- PdCo2Pt5Ni2 (space group P2/m): r2SCAN+rVV10 magnetic moment per atom 0.79 Bohr magnetons per atom
- monoclinic Ca₂Ta₂O₇ (calcium pyrotantalate) (space group P2₁): r²SCAN lowest optical phonon frequency at Γ (imaginary shown as negative) 48.61 cm-1, average ε_∞ 4.164, static refractive index n(0) averaged over directions 2.041
- orthorhombic ordered Si₀.₅Ge₀.₅O₂ (space group Cmmm): r²SCAN (remark: doubtful: two programs disagree under PBEsol) bulk modulus B_0 282 GPa
- Sc6TeO12 (space group R-3): PBEsol (remark: doubtful: two programs disagree under PBEsol) imaginary refractive index (193 nm) 1.298
- orthorhombic PtCu (space group Pmmn): PBEsol calculated density 15.90 g/cm3, mean distance to the closest neighbouring atom 2.597 angstrom, a 2.732 angstrom, b 4.475 angstrom, c-axis lattice parameter 4.420 angstrom, mean distance d_avg of the 12 nearest atoms from the Cu site 2.678 angstrom; vs observed: PtCu (rhombohedral mineral, R-3m): density 15.63 g/cm³ (calculated from X-ray cell)
- trigonal Cs₃ErV₂O₈ (space group P3̄m1): r²SCAN enthalpy of formation -2.79 eV atom⁻¹
- tetragonal NbRuN (space group P4/nmm): MACE-MPA-0 (machine-learned potential) bulk modulus B_0 281 GPa
- tetragonal Zr₅Rh₄Co (space group P4/mmm): r²SCAN DOS within ~0.2 eV of E_F 0.898 states/eV per atom
- monoclinic HfWV₂C₄ (space group C2/m): r²SCAN mean distance d_avg of the 6 nearest atoms from the Hf site 2.238 angstrom
- hexagonal Fe₆BSi₂ (space group P6̄2m), under biaxial strain of +1.5% in the (0001) plane: PBEsol DOS within ~0.2 eV of E_F 0.632 states/eV per atom, spin polarisation in the vicinity of the Fermi level -36.87 %, maximum site-projected spin moment 2.148 μB, energy relative to the unstrained structure 4.751 meV per atom, average in-plane normal stress (+ tensile, − compressive) 4.865 GPa
- orthorhombic Sc₂ZnCoGa₄ (space group Amm2): SG4 average volume per atom 15.7 Å³ per atom
- triclinic C₇H₉NO₂S (space group P1), under biaxial strain of -0.75% in the (100) plane: r2SCAN+D3(BJ) (remark: doubtful) orientationally averaged effective hole mass (harmonic average) 3.586 mₑ